First-principles data

CdY2La (No. 123)
functional: HSE06
theoretical bandgap energy: 0.00 eV

In3AuCo (No. 156), external pressure of 9 GPa
functional: HSE06
mean density of states in a window of roughly ±0.2 eV centred on E_F: 0.241 states/eV per atom